Calculated properties

## lithium manganese tin selenide Li2MnSnSe4 [I-4], neutral vacant Sn site (Vac_Sn), 32-atom cell, chemical potentials of the pure elements
r2SCAN results
formation energy: 5.27 eV

## In3GaPAs3 [P1], neutral In on the P site (In_P), 32-atom cell, chemical potentials of the pure elements
PBEsol results
formation energy: 2.30 eV

## TaTi2C2Si [P-3m1], neutral Si on the C site (Si_C) (next to 3 Ta and 3 Ti), 48-atom cell, chemical potentials of the pure elements
r2SCAN+SOC results
remark: doubtful: it includes the strain energy of another functional's geometry
formation energy: 4.19 eV

## strontium lanthanum manganese oxide Sr2LaMn2O7 [I4mm], neutral vacant La site (Vac_La), 48-atom cell, chemical potentials of the pure elements
WC results
remark: doubtful: it includes the strain energy of another functional's geometry
formation energy: 7.93 eV

## barium aluminum oxide BaAl4O7 [C2/c], neutral vacant Al site (Vac_Al) (site 2 of 2), 48-atom cell, chemical potentials of the pure elements
WC results
remark: doubtful: it includes the strain energy of another functional's geometry
formation energy: 13.25 eV

## ScBiSb2Se6, neutral Sb vacancy (3-fold site) in a sheet, 20-atom cell, from the pure elements
LDA results
remark: doubtful: it includes the strain energy of another functional's geometry
formation energy: 2.74 eV

## Mg3Ga2SnO8 [Cm], neutral Sn interstitial, 28-atom cell, from the pure elements
MACE-MPA-0 (machine-learned potential) results
formation energy: 6.21 eV

## LiH2N, neutral vacant H site (Vac_H) in a sheet, 48-atom cell, chemical potentials of the pure elements
MACE-MPA-0+D3(BJ) (machine-learned potential) results
formation energy: 2.25 eV

## zirconium iridium nitride Zr3IrN [Cmcm], neutral vacant Ir site (Vac_Ir), 30-atom cell, chemical potentials of the pure elements
r2SCAN results
formation energy: 3.15 eV

## In4PAsSb2 [P-4m2], neutral In on the Sb site (In_Sb), 32-atom cell, chemical potentials of the pure elements
PBEsol+D3 results
remark: doubtful: it includes the strain energy of another functional's geometry
formation energy: 1.26 eV

## In5Al2As7 [P1], neutral Al vacancy (site 2 of 2), 28-atom cell, from the pure elements
BLYP results
remark: doubtful: it includes the strain energy of another functional's geometry
formation energy: 3.32 eV

## Hf3SnSSe7 [P3m1], neutral vacant Se site (Vac_Se) (site 5 of 7), 36-atom cell, chemical potentials of the pure elements
MACE-MPA-0+D3(BJ) (machine-learned potential) results
formation energy: 3.15 eV